DFT results

compound	case	theory	remark	polarization reversal barrier [meV per formula unit]
Be-substituted polar orthorhombic HfO2 with Be on 3.12% of cation sites and 1.56% of the O sites vacant to compensate it	stress-free cell, one SQS of composition Hf31BeO63, uniform +P to -P reversal, polar ↔ spacer layers	r²SCAN	not checked against measurements; another path to the same state is lower	59.2
polar orthorhombic (Pca21) ZrO2 with Fe on 12.5% of the cation sites and compensating vacancies on 3.12% of the O sites	stress-free, one quasi-random Zr28Fe4O62 cell, uniform polarization reversal with the polar and spacer layers swapping roles	HSE06 on r2SCAN+rVV10 geometries	not checked against measurements	61.8